Crystal; Space group; Method; Remark; m_h* (harmonic average over directions) [mₑ]
rhombohedral SnGeSTe; R3m, rhombohedral; DFT (r2SCAN); doubtful; 0.309
Li2ZnSiS4; I-42m; WC; -; 1.151
cubic CsKTe; F-43m, cubic; DFT-PBEsol; doubtful; 1.961
RbLiMoO4; I-4; DFT (r2SCAN); doubtful; 5.015